Simulation summary

r2SCAN on r2SCAN+rVV10 geometries gives a free-standing (101) slab of tetragonal (P42/nmc) HfO2 with 6 cation layers (indexed on a 3.6 × 3.6 × 5.2 Å cell, with 2 H2O taken up on each face, doped with 1 Si for Hf per 45 Å² cell, dopants in the outermost cation layer at the face with the lower vacuum level before doping) (remark: not checked against measurements; includes the doped film's leaving its phase) an E_sol (α-cristobalite in, m-HfO2 out) of 0.096 eV per Si.